Calculated properties

- CuSbS2 in Pnma: r2SCAN+rVV10 (remark: elastically unstable) C11 30.0 GPa, C12 22.3 GPa, C13 23.5 GPa, C22 93.4 GPa, C23 21.4 GPa, C33 61.5 GPa
- monoclinic P₂Te₃O₁₁ in P2₁/c: DFT-r2SCAN bulk elastic modulus 37 GPa
- RbInI3 in P-1: r2SCAN+rVV10 electron DOS mass mde 2.0 m_e, conduction-band effective DOS at 300 K 7.2e+19 cm^-3, energy separation to the next conduction band 1.24 eV, effective hole mass 1.7 m_e, hole DOS mass mdh 3.6 m_e, effective DOS Nv (T = 300 K) 1.7e+20 cm^-3
- tetragonal intermetallic MgTa₂Pt₉ in P4/mmm: DFT-r2SCAN DOS at EF with SOC 0.09 per eV per atom, E_coh with spin-orbit coupling 5.98 eV atom⁻¹